| compound | case | theory | remark | result |
|---|---|---|---|---|
| bare Ru(0001) | reaction Ru(tmm)(CO)3 → C7H5O3Ru* + H* (by C-H scission; Ru(tmm)(CO)3 = tricarbonyl(trimethylenemethane)ruthenium) at a full inhibitor layer of 1,2-ethanedithiol (bound by ethanedithiol → C2H5S2* + ½ H2; 3.2 per nm²), 1.57 nm² cell | optB88-vdW//r2SCAN+rVV10 | not checked against measurements | transition-state energy (relative to the separated reactants) 0.64 eV; activation barrier (from the adsorbed state) 1.16 eV; shift of the transition-state energy by the inhibitor (inhibited less uninhibited surface, each at its best site) 3.37 eV; reaction energy (from the separated reactants to the adsorbed products) 0.20 eV |
| clean copper (111) surface | reaction [C2H3O2]* + HfCp2Me2 → Me* + [C2H3O2]Hf(C5H5)2Me* (HfCp2Me2 = bis(cyclopentadienyl)dimethylhafnium) at a full inhibitor layer of acetic acid (bound by AcOH → C2H3O2* + ½ H2; 6.7 per nm²), 1.48 nm² supercell | optB88-vdW//r2SCAN+rVV10 | not checked against measurements | transition-state energy (relative to the separated reactants) 1.30 eV; activation barrier (from the adsorbed state) 1.88 eV |
| bare TiN(100) surface | reaction [CHO2]* + Mo(CO)6 → [CHO2]Mo(CO)5* + CO at a full inhibitor layer of HCOOH (bound by HCOOH → CHO2* + ½ H2; 5.6 per nm²), 1.78 nm² supercell | r2SCAN+rVV10 | not checked against measurements; from a constrained structure, not a true saddle | transition-state energy (relative to the separated reactants) 1.45 eV |
| clean tungsten (110) surface | reaction Si2Cl6 → Si2Cl5* + Cl* at a full inhibitor layer of butanethiol (bound by BuSH → C4H9S* + ½ H2; 6.1 per nm²), 1.48 nm² supercell | r2SCAN+rVV10 | not checked against measurements; from a constrained structure, not a true saddle; the inhibitors move aside, over an unknown barrier | transition-state energy (relative to the separated reactants) 6.53 eV; activation barrier (from the adsorbed state) 6.86 eV; shift of the transition-state energy by the inhibitor (inhibited less uninhibited surface, each at its best site) 7.24 eV |
| amorphous HfO₂ with 6.7 OH/nm² | reaction O-[C3H9Si]* + GaCl3 → O-GaCl2* + [C3H9Si]Cl at a full inhibitor layer of (dimethylamino)trimethylsilane (bound by SiMe3(NMe2) + H* → SiC3H9* + C2H7N; 2.5 per nm²), less one molecule per cell,, 1.19 nm² supercell | HSE06-D3(BJ)//r2SCAN+rVV10 | not checked against measurements; one patch of a glass that a learned potential made | transition-state energy (relative to the separated reactants) 0.25 eV; reaction energy (from the separated reactants to the adsorbed products) -0.55 eV; reaction energy (from the separated reactants to the separated products) 0.07 eV |
| amorphous SiO₂ with 4.1 OH/nm² | reaction O-H* + Ru(acac)2(CO)2 → O-Ru(acac)(CO)2* + Hacac (Ru(acac)2(CO)2 = bis(acetylacetonato)dicarbonylruthenium) at a full inhibitor layer of (dimethylamino)trimethylsilane (bound by SiMe3(NMe2) + H* → SiC3H9* + C2H7N; 2.8 per nm²), less one molecule per cell,, 1.45 nm² supercell | optB88-vdW//r2SCAN+rVV10 | not checked against measurements; one patch of a glass that a learned potential made; the slab has a lower form; the top may be a constrained point on the way into the layer | transition-state energy (relative to the separated reactants) -0.04 eV; shift of the transition-state energy by the inhibitor (inhibited less uninhibited surface, each at its best site) 0.48 eV |